Simulation summary

Calculations on a Zn atom (bonded to 4 O at 1.93 to 2.19 Å) in amorphous In-Ga-Zn-O (In:Ga:Zn = 1:3:6) (quenched sample no. 5, free of defects) with HSE06 on r2SCAN geometries (remark: such values missed their lab check; a learned potential made the glass) yield a quadrupole coupling C_Q of ⁶⁷Zn of 25.1 MHz.
Calculations on the band of the symmetric N-H stretch of weakly hydrogen-bonded NH2 bonded to Hf and Si (one mode per cell) at the reacting site before the step N-HfCl2(NH2)* + NH3 → N-HfCl(NH2)2* + HCl (earlier: HfCl4 binds at N-H and loses Cl as HCl, then NH3 replaces the grafted group's Cl with NH2, releasing HCl) on β-Si3N4(0001) with 6.0 NH2 and 6.0 NH per nm² (1.5 nm² cell) with PBEsol (remark: such values missed their lab check in r2SCAN+rVV10) yield a harmonic wavenumber of 3380 cm-1.